With r²SCAN, we obtain for Sc4Nb2In3C3 in C2/c a theoretical electronic band gap of 0.00 eV.
With HSE, we obtain for C14H14BrNO3 in #2 a theoretical electronic band gap of 3.38 eV.
With HSE, we obtain for Pd3S8 (palladium sulfide) in #148 a theoretical electronic band gap of 0.00 eV.
With r2SCAN+rVV10, we obtain for C7H6BrN3O in #2 a theoretical electronic band gap of 3.10 eV.